Na2Cr(CO3)(PO4) (P21/m) by r2SCAN+U shifted to the HSE06 gap → index of refraction for b-polarized light (589 nm) 1.58, refractive index at 589 nm nearly parallel to a* 1.62, refractive index at 8° from [001] at a wavelength of 589 nm 1.70
CaZrO3 (Cmcm) by r2SCAN shifted to the HSE06 gap → na(589 nm) 2.02, index of refraction for b-polarized light (589 nm) 2.03, refractive index along the c axis at 589 nm 2.01 [experiment: CaZrO3 (orthorhombic perovskite, Pnma): refractive index = 2.05 (at 589 nm, least principal value), refractive index = 2.06 (at 589 nm, greatest principal value)]
LiTlUBr6 (P-31c, trigonal) by r2SCAN+U shifted to the HSE06 gap → no(589 nm) 1.91, refractive index along the c axis at 589 nm 1.92
RbLi3Se2 (C2/m, monoclinic) by r2SCAN shifted to the HSE06 gap → refractive index at 589 nm nearly parallel to a* 2.05, index of refraction for b-polarized light (589 nm) 2.05, refractive index at 3° from [001] at a wavelength of 589 nm 2.07
NaSnP (P63mc) by r2SCAN+rVV10 shifted to the HSE06 gap → no(589 nm) 3.88, refractive index along the c axis at 589 nm 3.49
Tl5PaS5 (C2/m, monoclinic) by r2SCAN+rVV10 shifted to the HSE06 gap → 589 nm refractive index along an indicatrix axis inclined at 24° to a 3.15, index of refraction for b-polarized light (589 nm) 3.36, refractive index at 49° from [001] at a wavelength of 589 nm 3.41
Na3LiSn2O6 (C2/m, monoclinic) by r2SCAN shifted to the HSE06 gap → refractive index at 589 nm normal to the ab plane 1.78, na(589 nm) 1.81, index of refraction for b-polarized light (589 nm) 1.82
RbAu(SO4)2 (P-1) by r2SCAN shifted to the HSE06 gap → index of refraction at 47° to the b-axis for a wavelength of 589 nm 1.61, 589 nm refractive index along an indicatrix axis inclined at 40° to a 2.01, refractive index at 40° from [001] at a wavelength of 589 nm 2.05
BaAg2SiTe2S2 (C2, monoclinic) by r2SCAN+rVV10 shifted to the HSE06 gap → RI (589 nm, ⊥ bc plane) 2.77, index of refraction for b-polarized light (589 nm) 2.95, refractive index along the c axis at 589 nm 2.99
C17H12FN3OS2 (P-1) by r2SCAN+rVV10 shifted to the HSE06 gap → index of refraction at 43° to the b-axis for a wavelength of 589 nm 1.73, 589 nm refractive index along an indicatrix axis inclined at 33° to a 2.03, refractive index at 45° from [001] at a wavelength of 589 nm 2.07
AuSH (Aem2, orthorhombic) by r2SCAN+rVV10 shifted to the HSE06 gap → na(589 nm) 2.45, index of refraction for b-polarized light (589 nm) 2.61, refractive index along the c axis at 589 nm 2.99
KIn(C2O4)2·4H2O (I41/a, tetragonal) by r2SCAN+rVV10 shifted to the HSE06 gap → no(589 nm) 1.59, refractive index along the c axis at 589 nm 1.58
KNa2NpO5 (Immm, orthorhombic) by r2SCAN shifted to the HSE06 gap+SOC → na(589 nm) 1.90, index of refraction for b-polarized light (589 nm) 1.92, refractive index along the c axis at 589 nm 1.93
VO2F (P31) by r2SCAN shifted to the HSE06 gap → no(589 nm) 2.26, refractive index along the c axis at 589 nm 2.49
TlAg2TcCl8 (P-1, triclinic) by r2SCAN+rVV10 shifted to the HSE06 gap → refractive index at 16° from [001] at a wavelength of 589 nm 2.22, index of refraction at 38° to the b-axis for a wavelength of 589 nm 2.12, 589 nm refractive index along an indicatrix axis inclined at 11° to a 2.62
Ba3La3Ti4NbO18 (R3m) by r2SCAN shifted to the HSE06 gap → no(589 nm) 2.33, refractive index along the c axis at 589 nm 2.26
(NH4)2Co(H2P2O7)2·2H2O (P-1, triclinic) by r2SCAN+U+rVV10 shifted to the HSE06 gap → 589 nm refractive index along an indicatrix axis inclined at 38° to a 1.54, index of refraction at 42° to the b-axis for a wavelength of 589 nm 1.55, refractive index at 18° from [001] at a wavelength of 589 nm 1.58
Gd3SbO3 (C2/m, monoclinic) by r2SCAN shifted to the HSE06 gap → index of refraction at 16° to the b-axis for a wavelength of 589 nm 2.92, 589 nm refractive index along an indicatrix axis inclined at 22° to a 2.91, refractive index at 43° from [001] at a wavelength of 589 nm 3.38
Sr2BiAlSe5 (Cmc21, orthorhombic) by r2SCAN+rVV10 shifted to the HSE06 gap → na(589 nm) 3.05, index of refraction for b-polarized light (589 nm) 2.98, refractive index along the c axis at 589 nm 2.97
Ba3Sn2As4 (P21/c, monoclinic) by r2SCAN+rVV10 shifted to the HSE06 gap → 589 nm refractive index along an indicatrix axis inclined at 28° to a 3.56, index of refraction for b-polarized light (589 nm) 3.72, refractive index at 51° from [001] at a wavelength of 589 nm 3.93
La5Mo4O16 (P1, triclinic) by r2SCAN+U shifted to the HSE06 gap → index of refraction at 50° to the b-axis for a wavelength of 589 nm 2.42, 589 nm refractive index along an indicatrix axis inclined at 40° to a 2.58, refractive index at 25° from [001] at a wavelength of 589 nm 2.68
BN2H7 (Pbcn) by r2SCAN+rVV10 shifted to the HSE06 gap → na(589 nm) 1.61, index of refraction for b-polarized light (589 nm) 1.62, refractive index along the c axis at 589 nm 1.57
Rb3TlNp2S6 (C2/m) by r2SCAN+rVV10 shifted to the HSE06 gap → refractive index at 32° from [001] at a wavelength of 589 nm 2.32, index of refraction at 11° to the b-axis for a wavelength of 589 nm 2.57, 589 nm refractive index along an indicatrix axis inclined at 48° to a 2.84
K2CdZn2S4 (C2/m, monoclinic) by r2SCAN shifted to the HSE06 gap → 589 nm index of refraction with vibration direction nearly normal to (001) 2.20, 589 nm refractive index along an indicatrix axis inclined at 5° to a 2.27, index of refraction for b-polarized light (589 nm) 2.29